Within DFT-r2SCAN, amorphous InGaMgO with metal composition In:Ga:Mg = 1:1:1 in atomic ratio (remark: a learned potential made the glass; not checked against measurements) is found to have a mean m_n* of 0.287 m0, a high-frequency dielectric constant of 3.67 and a density of 5.20 g/cm³. Within DFT-HSE06, amorphous InGaZnO with metal composition In:Ga:Zn = 3:1:2 in atomic ratio (remark: a learned potential made the glass; not checked against measurements) is found to have a mean m_n* of 0.241 m0. amorphous In-Ga oxide (In:Ga = 1:5) was studied in DFT-r2SCAN (remark: a learned potential made the glass; not checked against measurements), where its mean m_n* equals 0.272 m0. a-GaZnO_x (Ga:Zn = 1:5) was studied in DFT-r2SCAN (remark: a learned potential made the glass; not checked against measurements), where its mean m_n* equals 0.240 m0. Within DFT-HSE06, amorphous InGaZnO with metal composition In:Ga:Zn = 4:1:1 in atomic ratio (remark: a learned potential made the glass; not checked against measurements) is found to have a mean m_n* of 0.235 m0. Within TASK, a-InHfO_x (In:Hf = 5:1) (remark: a learned potential made the glass; not checked against measurements) is found to have a mean m_n* of 0.298 m0. amorphous InGaZnO4 was studied in DFT-HSE06 (remark: a learned potential made the glass; not checked against measurements), where its mean m_n* equals 0.261 m0. a-InMgO_x (In:Mg = 5:1) was studied in TASK (remark: a learned potential made the glass; not checked against measurements), where its mean m_n* equals 0.264 m0. amorphous InGaZnO with metal composition In:Ga:Zn = 1:3:2 in atomic ratio was studied in DFT-HSE06 (remark: a learned potential made the glass; not checked against measurements), where its mean m_n* equals 0.281 m0. Within DFT-r2SCAN, amorphous InSnZnO with metal composition In:Sn:Zn = 1:1:1 in atomic ratio (remark: a learned potential made the glass; not checked against measurements) is found to have a mean m_n* of 0.209 m0, a high-frequency dielectric constant of 4.37 and a density of 6.49 g/cm³. Within DFT-HSE06, a-InZnO_x (In:Zn = 1:1) (remark: a learned potential made the glass; not checked against measurements) is found to have a mean m_n* of 0.228 m0. Within DFT-HSE06, a-GaZnO_x (Ga:Zn = 2:1) (remark: a learned potential made the glass; not checked against measurements) is found to have a mean m_n* of 0.303 m0. amorphous InGaZnO with metal composition In:Ga:Zn = 1:1:2 in atomic ratio was studied in TASK (remark: a learned potential made the glass; not checked against measurements), where its mean m_n* equals 0.299 m0. a-GaZnO_x (Ga:Zn = 5:1) was studied in TASK (remark: a learned potential made the glass; not checked against measurements), where its mean m_n* equals 0.332 m0. a-InSnO_x (In:Sn = 5:1) was studied in DFT-r2SCAN (remark: a learned potential made the glass; not checked against measurements), where its mean m_n* equals 0.186 m0, its high-frequency dielectric constant equals 4.57 and its density equals 6.92 g/cm³.